Computed values

| crystal | space group | case | theory | result |
|---|---|---|---|---|
| triclinic Be2SnGePAs3 | P1 | at 1.5 GPa | HSE06 hybrid DFT | calculated E_gap 1.32 eV |
| triclinic C10H11NTe | P-1 | at 4 GPa | DD-RSH-CAM | calculated direct band gap 4.395 eV |